Simulation summary

formula & symmetry & system & functional & remark & result & expt. \\
\hline
tellurantimony (antimony tritelluride) & - & +1.2% shear strain between [1-100] and [11-20] & vdW-DF2 & doubtful: the gap is so narrow that the bands may be crossed or inverted & calculated minimum direct band gap 0.131 eV & - \\
Cu2SiCl6 & R3 & - & r2SCAN+rVV10 & - & calculated minimum direct band gap 1.966 eV & - \\
CuPt-ordered GaAs0.5Sb0.5 & - & +3% biaxial strain in the (0001) plane & HSE06 & - & calculated minimum direct band gap 0.180 eV & unstrained GaAs0.5Sb0.5 (alloy, F-43m): band gap 0.81 eV \\
ordered Mg0.5Cd0.5Se & P-4m2 & +1.5% biaxial strain in the (100) plane, other dimensions held & HSE06 & - & calculated minimum direct band gap 2.224 eV & - \\
YBi3O4Se2 & Amm2 & -0.5% biaxial strain in the (001) plane & r2SCAN & - & calculated minimum direct band gap 2.258 eV & - \\
SnPbGe3Si3 & Pm & - & HSE06 & - & calculated minimum direct band gap 0.261 eV & - \\
ordered Cd0.5Zn0.5S & R3m & -2.4% uniaxial strain along [0001] & r2SCAN0 & - & calculated minimum direct band gap 3.485 eV & - \\
HfZrPtSe6 & P3m1 & +2.25% shear strain between [11-20] and [1-100] & r2SCAN+D3(BJ) & - & calculated minimum direct band gap 0.965 eV & - \\
A-type yttrium(III) oxide & - & +2.25% uniaxial strain along [1-100] & HSE06 & - & calculated minimum direct band gap 5.910 eV & unstrained Y2O3 (Ia-3): band gap 5.6 eV (approximate) \\
thallium(I) hexafluoroarsenate (TlAsF6) & R-3 & -1.5% biaxial strain in the (11-20) plane & BEEF-vdW & - & calculated minimum direct band gap 4.649 eV & - \\
Al4N3P & P-43m & at 12 GPa & revPBE0 & doubtful & calculated minimum direct band gap 1.324 eV & - \\
NaGaAs & C2/m & -1% biaxial strain in the (001) plane & HSE06 & - & calculated minimum direct band gap 1.043 eV; strain-induced change in total energy 1.137 meV atom⁻¹; ⟨σ∥⟩ (tension positive) -0.790 GPa & - \\